Simulation summary

Calculations on scheelite LiYF4 (gap: HSE06, wavelength: 589, thickness: 500) with r²SCAN with independent particles and HSE06's gap, at 589 nm yield a refractive index at 589 nm, if that lies below the direct gap of 1.49 and a birefringence at 589 nm, if that lies below the direct gap of 0.013. Calculations on Al3BC3 (space group P63/mmc) (gap: HSE06, wavelength: 589, thickness: 500) with r²SCAN with independent particles and HSE06's gap, at 589 nm yield a refractive index at 589 nm, if that lies below the direct gap of 2.53 and a birefringence at 589 nm, if that lies below the direct gap of 0.569.